First-principles data

compound	system	functional	remark	initial-state Ga 1s binding energy relative to the average for gallium in the defect-free film [eV]	initial-state chemical shift of the Ga 1s XPS binding energy from the same atom's defect-free value [eV]
InGaZnO4 in the amorphous state	Ga atom (bonded to 4 O; 3.25 Å from the defect) at interstitial H (charge -1; as H on metal; nearest metals Ga at 1.6 Å, Zn at 1.8 Å, Ga at 2.9 Å, In at 3.0 Å and Ga at 3.2 Å)	r²SCAN	not checked against measurements; a learned potential made the glass; usually not the lowest form at this charge; without the cell's charged background, about 0.2 eV higher per unit of positive charge; with the core hole its sign may differ	0.02	-0.12